crystal & symmetry & theory & remark & result \\
\hline
CrCmOS$_2$ & C2/m & hybrid DFT (HSE06) & - & computed least direct gap 1.95 eV; computed band gap with spin-orbit coupling 1.36 eV \\
RhP$_3$O$_9$ & Cc & DFT (r2SCAN) & - & hole mass (at 12° from the normal to the bc plane) 2.2 m_e; hole mass (along b) 16 m_e; hole mass (at 12° from c) 20 m_e \\
Ba$_3$In$_4$Sn$_7$ & C2/m & DFT (r2SCAN) & - & electrons per atom (filled shells, Ba 5p) 6.0; band centre from the Fermi level (filled shells, Ba 5p) -14.33 eV; electrons per atom (filled shells, In 5s) 1.3; band centre from the Fermi level (filled shells, In 5s) -5.54 eV; electrons per atom (filled shells, In 5p) 2.1; band centre from the Fermi level (filled shells, In 5p) -3.43 eV \\
LiPm$_2$OsO$_6$ & P2$_1$/c & hybrid DFT (HSE06) & 4f levels left out & computed band gap 2.42 eV \\
Y5Mg4Hf & P4/mmm & DFT (r2SCAN) & - & magnetisation 0.031 T; spin polarisation at Fermi level 14 % \\
LiCaPuO$_5$ & C2/c & r2SCAN shifted to the HSE06 gap & - & refractive index at 589 nm (along b) 2.19; refractive index at 589 nm (at 53° from c) 2.19; refractive index at 589 nm (at 29° from a) 2.22 \\
SrCu(SO$_4$)$_2$ & P-1 & DFT (r2SCAN) & - & shear modulus 33.5 GPa; Young's modulus 85.1 GPa; Poisson ratio 0.27; density 4.03 g/cm³; hydrostatic bulk modulus 55.2 GPa; universal anisotropy index 1.1 \\
CaMn2HfO6 & R3 & r2SCAN+U & - & field gradient Vzz (Ca) 2.33 ×10²¹ V/m²; field gradient's asymmetry (Ca) 0.00; quadrupole coupling size (Ca) 2.30 MHz; highest NQR line (Ca) 0.493 MHz; field gradient Vzz (Hf) 20.6 ×10²¹ V/m²; field gradient's asymmetry (Hf) 0.00 \\